Simulation summary

Task: estimate the r²SCAN+U result for pyrochlore Mn2Sb2O7.
Answer: electron band mass 0.32 m0

Q: What does r²SCAN+U give for SnVF5 (tin vanadium fluoride) [Immm]?
A: The electron band mass is 42.00 m0.

Q: What does r²SCAN+U give for Ba5V5O14 [C2/m]?
A: The electron band mass is 7.30 m0.

Task: estimate the r²SCAN+U result for SrFeO3 (strontium iron oxide) [C2221].
Answer: electron band mass 0.84 m0

Task: estimate the r²SCAN result for Rb2Be2Si2O7 [Pnn2].
Answer: electron band mass 0.50 m0

Task: estimate the r²SCAN+U result for BaTi6O11 (barium titanium oxide) [Cmc21].
Answer: electron band mass 2.70 m0

Task: estimate the r²SCAN result for Sr5ZrTi4O15 (strontium zirconium titanium oxide) [P4/mmm].
Answer: electron band mass 0.70 m0

Q: What does r²SCAN give for Cs2W3O9(TeO3) [P63]?
A: The electron band mass is 3.80 m0.

Q: What does r²SCAN+rVV10 give for C12H14O6 [P21/c]?
A: The electron band mass is 2.80 m0.

Task: estimate the r²SCAN result for NaAg5F8 (sodium silver fluoride) [C2].
Answer: electron band mass 9.20 m0

Task: estimate the r²SCAN+rVV10 result for HgScBr3 (mercury scandium bromide) [R-3].
Answer: electron band mass 3.40 m0

Task: estimate the r²SCAN+rVV10 result for Se2F [P1].
Answer: electron band mass 0.71 m0